First-principles data

An atomically thin sheet of S1 Sb2 Se1 Te1 in #160 (3 ML) was studied in LDA (remark: doubtful), where its EA equals 5.5 eV. The (11-20) surface plane of Al1 As1 P1 Tl1 in #156 (6.2 Å thick) was studied in r2SCAN, where its EA equals 4.7 eV. Within PBE+D3(BJ), an atomically thin sheet of ordered MoS1.5Se0.5 in #8 (4 ML) (remark: doubtful) is found to have an EA of 5.3 eV. Within PBE+D3(BJ), an atomically thin sheet of ordered SbCl1.5I1.5 in #157 (2 ML) (remark: doubtful) is found to have an EA of 5.2 eV. Within r2SCAN+rVV10, an atomically thin sheet of Bi1 Sb1 Te3 in #12 (thickness 1 layer) is found to have an EA of 4.2 eV. Within r2SCAN, the (110) surface plane of B2 CsCl (11.2 Å thick) is found to have an EA of 0.5 eV. Within r2SCAN, the (110) surface plane of Hf1 O6 Si1 Sr2 in #225 (8.2 Å thick) is found to have an EA of 3.7 eV. The (100) surface plane of ordered Cd0.2Hg0.8S in #44 (4.2 Å thick) was studied in PBEsol, where its EA equals 4.2 eV.